At the mBEEF level, scandium nitride (Sc2N) (P63mc, hexagonal) shows a mean density of states in a window of roughly ±0.2 eV centred on E_F of 0.690 states/eV per atom.
At the r2SCAN meta-GGA level, HfZr2Ir6Pt3 (C2/m) shows a formation enthalpy of -0.9 eV per atom.
According to r2SCAN meta-GGA, indium aluminum antimonide (InAl5Sb6) (P3m1, trigonal) has a lowest zone-center optical phonon frequency (negative if imaginary) of 29.18 cm-1.
At the HSE06 hybrid DFT level, niobium germanide (Nb5Ge) (Cmmm, orthorhombic) shows a mean density of states in a window of roughly ±0.4 eV centred on E_F of 0.630 states/eV per atom, an arithmetic mean of the Voigt and Reuss shear moduli of 59.48 GPa, a Hill Young's modulus E_H of 161.2 GPa, a highest Γ-point phonon frequency of the simulation cell of 255.1 cm-1, a Poisson's ratio ν_H in the Hill approximation of 0.355 and an aggregate compressional wave velocity V_P of 5.547 km s⁻¹.
At the HISS level, vanadium tantalum hafnium carbide (VTa4HfC6) (P-3m1, trigonal) shows a theoretical energy band gap of 0.0 eV.
According to DD-r²SCANH, rubidium yttrium thallium sulfide (RbY2TlS4) (P-6m2, hexagonal) (in the unit cell of RbY2TlSe4) has a theoretical energy band gap of 3.2 eV.
According to MACE-MPA-0 (machine-learned potential), ScCoAl5 intermetallic (P4/mmm, tetragonal) has an arithmetic mean of the Voigt and Reuss shear moduli of 72.28 GPa, a Hill Young's modulus E_H of 178.5 GPa, a single-crystal elastic constant C11 of 202.9 GPa, a single-crystal elastic constant C12 of 57.69 GPa, a single-crystal elastic constant C13 of 73.30 GPa and a single-crystal elastic constant C33 of 195.3 GPa.
According to r2SCAN meta-GGA, Ta3Ru intermetallic (Cmcm, orthorhombic) has a room-temperature resistivity of 13 μΩ·cm.
According to r2SCAN meta-GGA, AlB2N3 (I-4m2, tetragonal) (+2.25% (110) biaxial strain, out-of-plane dimension fixed) has a theoretical energy band gap of 3.6 eV.
According to SevenNet-l3i5 (machine-learned potential), Ni2CuAl (P4/mmm) (remark: without LO-TO splitting) has a maximum zone-center phonon frequency (no LO-TO splitting) of 317 cm-1.
According to HSE06 hybrid DFT, GaAl3N3P (Amm2, orthorhombic) has a mean atomic volume of 13 Å³/atom.
At the r2SCAN meta-GGA level, Pd5Ag3 intermetallic (Cmmm, orthorhombic) (+1.6% uniaxial strain parallel to [010]) shows a distance from silver to the furthest atom in its first coordination sphere of 2.860 Å and a strain averaged over the two transverse directions of -0.625 %.
At the r2SCAN meta-GGA level, nickel yttrium selenide (NiYSe) (Amm2, orthorhombic) shows a crystallographic density D_x of 6.943 g/cm^3, a mean distance to the closest neighbouring atom of 2.545 Å, a lattice parameter a of 3.930 Å, a b lattice parameter of 3.989 Å, a c-axis lattice parameter of 6.913 Å and an average distance from the Y site to its 4 nearest neighbors of 3.027 Å.
According to r2SCAN meta-GGA, NaAg3SiSe4 (P-43m, cubic) has a reciprocal of the direction-averaged inverse hole effective mass of 0.677 mₑ.
According to mBEEF, Sr2PdGa3 intermetallic (Pmm2, orthorhombic) (remark: doubtful: it includes the strain energy of another functional's geometry) has a formation enthalpy of -0.6 eV per atom.
According to DFT (PBEsol), MoSi2-type Au2Al (I4/mmm, tetragonal) ((001) in-plane biaxial strain of -1%) has a lowest zone-center optical phonon frequency (negative if imaginary) of 91.05 cm-1.
According to RPA@r²SCAN, Sr2SiO4 (I4/mmm, tetragonal) has a formation enthalpy of -3.1 eV per atom. As measured, Sr2SiO4 (phase not stated) has a formation enthalpy of -2304.5 kJ/mol (298 K).
According to DFT (PBEsol), BeCu2Br3Cl (Cm, monoclinic) has a reciprocal of the direction-averaged inverse hole effective mass of 1.204 mₑ, an arithmetic mean of the Voigt and Reuss shear moduli of 13.57 GPa, a Hill Young's modulus E_H of 35.45 GPa, a highest Γ-point phonon frequency of the simulation cell of 522.6 cm-1, a BeCu2Cl4–BeCu2Br4 mixing energy (I-42m endmembers as reference) of 2.471 meV per atom and a Poisson's ratio ν_H in the Hill approximation of 0.306.
At the r2SCAN meta-GGA level, Zn2SnS2Se (P3m1, trigonal) (remark: doubtful: the cell is unstable against strain in DFT) shows an arithmetic mean of the Voigt and Reuss shear moduli of 12.08 GPa, a Hill Young's modulus E_H of 31.35 GPa, a single-crystal elastic constant C11 of 111.7 GPa, a single-crystal elastic constant C12 of 55.86 GPa, a single-crystal elastic constant C13 of 4.81 GPa and a single-crystal elastic constant C33 of 11.58 GPa.
According to DFT (PBEsol), Ba4Te3O (Pm-3m, cubic) (remark: doubtful) has a direction-averaged optical dielectric constant of 6.173 and a mean long-wavelength refractive index of 2.485.
At the PET-OMAD-S+D3(BJ) (machine-learned potential) level, scandium indium yttrium nitride (Sc2In2YN5) (R3m, rhombohedral) shows a B_0 of 187 GPa.
According to MS2, ordered LiNbSe1.5S0.5 (P3m1, trigonal) has a mean atomic volume of 17 Å³/atom.
At the DFT (PBEsol) level, lanthanum indium silicide (La2InSi) (P4/mmm, tetragonal) shows a theoretical energy band gap of 0.0 eV.
At the HSE06 hybrid DFT level, Ti2PdNiZn2In2 (P-4m2) shows a mean atomic volume of 16 Å³/atom.
According to HSE06 hybrid DFT, Ta6As5P (P-62m) has a B_0 of 196 GPa.
According to DFT (PBEsol), Zr3Co4Zn intermetallic (R-3m, rhombohedral) has a mean atomic volume of 14 Å³/atom.
According to DFT (PBEsol), strontium magnesium silver silicide (SrMgAg2Si2) (P-3m1, trigonal) (remark: without LO-TO splitting) has a maximum zone-center phonon frequency (no LO-TO splitting) of 268 cm-1.
According to PBEsol+DMFT, TbCo2Si2 (I4/mmm) has a maximum dynamically screened moment of a d shell in the paramagnetic state of 0.114 Bohr magnetons, a largest instantaneous d-shell magnetic moment of 1.373 Bohr magnetons and a quasiparticle mass renormalization of 1.228.
At the DFT (PBEsol) level, ordered Ga0.875Al0.125 (P-6m2, hexagonal) shows a mean density of states in a window of roughly ±0.2 eV centred on E_F of 0.389 states/eV per atom.
According to SevenNet-l3i5 (machine-learned potential), Ta4CuAl3 intermetallic (P3m1, trigonal) has a formation enthalpy of 0.0 eV per atom.
At the r²SCAN+D3(BJ) level, CaPS2Br (C2/m) shows an average distance from the P site to its 5 nearest neighbors of 2.548 Å.
According to r2SCAN meta-GGA, beryllium indium aluminum selenide (BeInAlSe4) (I-4, tetragonal) has an ε_s of 9.